[ωB97M-V//ωB97X-D3(BJ)] gas-phase dissociative ionization e⁻ + ScCl2(OMe) → ScCl(OMe)⁺ + Cl + 2 e⁻ (remark: not checked against measurements): minimum energy thermochemically required for the reaction at 0 K = 11.59 eV